Computed values

crystal  case  functional  remark  ΔE‡ relative to the adsorbed reactants [eV]  ETS relative to the separated reactants [eV]  reverse activation barrier Ea,r with respect to the adsorbed products [eV]  overall activation energy (maximum energy increase from any state to any later state, including desorption) [eV]
low-cristobalite SiO2(101) carrying 4.9 single (Q³) SiOH groups per 100 Å²  reaction B-O-H* + Sn(NMe2)4 → B-O-Sn(NMe2)3* + HNMe2 (next cycle's ligand exchange; following O-H* + BCl3 → O-BCl2* + HCl and then O-BCl2* + H2O → O-BCl(OH)* + HCl and then O-BCl(OH)* + H2O → O-B(OH)2* + HCl; the grafted B is bonded to one O of the surface), periodic cell with a 1.63 nm² cross section  r2SCAN+rVV10  this method missed its lab check on barriers; a lower path may exist  0.38  -1.17  1.11  1.59